Computed values

formula & symmetry & functional & result \\
\hline
Ca2S6Y3 & C2/m, #12 & r²SCAN & lattice constant a 6.830 Å; b-axis length 11.81 Å; cell length c 6.916 Å \\
Ti5IrGa2 & I4/mmm & r²SCAN & lattice constant a 4.539 Å; cell length c 12.01 Å \\